DFT (LDA) predicts that a two-dimensional structure of SSeW (P-3m1, No. 164) (N = 2 layers) has a harmonic average of the effective mass of holes over crystal directions of 1.270 m0.
DFT-PBEsol predicts that the (11-20) surface of AsIn3Sb2 (P-3m1, No. 164) (4.1 Å thick film) (remark: doubtful) has an average DOS within approximately ±0.2 eV of the Fermi level of 0.090 states/eV per atom.
DFT-PBEsol predicts that NbO4Y (P2/c, No. 13) has a lattice parameter a of 5.090 Å, a lattice constant b of 5.396 Å and a c lattice constant of 5.283 Å.
r2SCAN+rVV10 gives the (110) surface of cubic diamond (C) (11.4 Å slab, dangling bonds saturated with H) (remark: doubtful: it includes the strain energy of another functional's geometry) a surface energy referenced to the bulk and molecular H2 of -0.571 J m-2.